Simulation summary

## an isolated pair of neutral Na and Mg atoms, lowest electronic state found, relative to the separate atoms
scalar-relativistic PBE0 results
remark: not checked against measurements
V(r = 1.4 Å): 8.724 eV
V(r = 1.5 Å): 6.746 eV
V(r = 1.6 Å): 5.343 eV
V(r = 1.8 Å): 3.418 eV
V(r = 2 Å): 2.097 eV
V(r = 2.2 Å): 1.192 eV

## first transition state in the aqueous cleavage of the Si-N bond of Si(OH)-NH at a corner of the cage Si4(NH)6, whose other corners bear H (a cluster model of silicon nitride) by F⁻, 3 further explicit waters, etchant at 1 mol/L, associative path; at this point: Si-F forms
B3LYP-D4/C-PCM results
Si–N distance to the leaving group: 1.794 Å
absolute value of the imaginary frequency: 155 cm-1
silicon–fluorine separation along the forming bond: 2.242 Å
angle between the forming bond and the leaving-group bond: 176 °

## ordered Sc0.125Al0.875N in Cm, no. 8, arsenic atom occupying a scandium lattice site, ordered phase of the alloy
r²SCAN with HSE06 band edges results
remark: a further charge may be stable
highest stable charge q: 2 e
lower end of the stable charge-state range: -2 e

## antipolar orthorhombic (Pbca) ZrO2 with Ge on 6.25% of the cation sites, clamped to the polar phase's (111) plane at -1% biaxial strain, in its own lowest orientation, one quasi-random Zr30Ge2O64 cell
HSE06 on r²SCAN+rVV10 geometries results
remark: not checked against measurements
theoretical band gap Eg (counting any defect levels): 4.99 eV

## magnesium oxide, phosphorus interstitial, 1×10²⁰ cm⁻³ of defects in the +3 charge state, neglecting phonon-carrier scattering
r²SCAN + T-matrix and Boltzmann transport results
remark: this method missed its lab check on dopants that give free carriers; the defect's scattering is probably a little low
⟨τph-def⁻¹⟩ at 2 THz (IFC perturbation only): 17 ns⁻¹
⟨τph-def⁻¹⟩ at 3 THz (IFC perturbation only): 93 ns⁻¹
⟨τph-def⁻¹⟩ at 4 THz (IFC perturbation only): 220 ns⁻¹
⟨τph-def⁻¹⟩ at 6 THz (IFC perturbation only): 390 ns⁻¹
⟨τph-def⁻¹⟩ at 8 THz (IFC perturbation only): 330 ns⁻¹
⟨τph-def⁻¹⟩ at 12 THz (IFC perturbation only): 340 ns⁻¹

## cyclo[CH2CH2CH2CH2CH2] adsorbed on Si-terminated ZrSi2(021) (axes c < a < b)
rev-vdW-DF2 results
remark: this method missed its lab check
E_ads (negative if bound): -0.41 eV
formation energy ΔEf with respect to gaseous CH4 and H2: 3.05 eV

## pseudomorphic Os overlayer on Nb(100), 2-ML overlayer
r²SCAN+rVV10 results
work function, φ: 4.88 eV
minimum first-layer–substrate Nb distance: 2.83 Å
Bader charge per atom in the first layer: -0.52 e
top-layer spin magnetic moment per atom (Hirshfeld, absolute value): 0.00 μ_B
top-layer d-band center, εd − EF: -1.68 eV

## polar orthorhombic (Pca21) Hf0.5Zr0.5O2 with Sm on 6.25% of the cation sites and compensating vacancies on 1.56% of the O sites, fully relaxed Hf15Zr15Sm2O63 supercell, one special quasi-random structure
r²SCAN+rVV10 results
mass density ρ: 8.172 g/cm3
effective phonon frequency of the polar modes: 300 cm-1